Simulation summary

Task: estimate the HSE06 ΔSCF on r2SCAN geometries result for a Zn atom (neighbours O at 1.80, 1.88 and 2.20 Å; nearest metal Zn at 2.90 Å; 2.41 Å from the defect) at an O vacancy (charge +2; the missing O was bonded to 2 Ga and 3 Zn; nearest metals Zn at 2.1 Å, Ga at 2.2 Å, Zn at 2.4 Å, Zn at 2.4 Å and Ga at 2.8 Å) in low-density a-InGaZnO$_4$ model with ρ = 5.53 g·cm⁻³ (remark: not checked against measurements; a learned potential made the glass; includes a lasting rearrangement of the glass; without the cell's charged background, about 0.2 eV higher per unit of positive charge).
Answer: Zn 2p core-level shift (CLS) from the mean Zn binding energy in the pristine film 0.98 eV

Q: What does r2SCAN give for a Zn atom (neighbours O at 1.92, 1.93, 1.94 and 1.99 Å; nearest metal Ga at 3.01 Å; 4.82 Å from the defect) at an O vacancy (charge +1; the missing O was bonded to 2 Ga and 1 Zn; nearest metals Zn at 1.8 Å, Ga at 1.9 Å, Ga at 2.3 Å, Ga at 2.9 Å and Ga at 3.6 Å) in amorphous mixed oxide of indium, gallium and zinc in the atomic proportions 1:2:1 (remark: not checked against measurements; a learned potential made the glass; the isotropic part lacks core polarization; this form is never the stable one in HSE06)?
A: The ⁶⁷Zn Fermi contact coupling constant is 12.0 MHz, the ⁶⁷Zn HFC tensor principal value of least magnitude is 10.7 MHz, the ⁶⁷Zn hyperfine principal value (intermediate in magnitude) is 11.3 MHz and the ⁶⁷Zn hyperfine tensor eigenvalue of greatest magnitude is 13.8 MHz.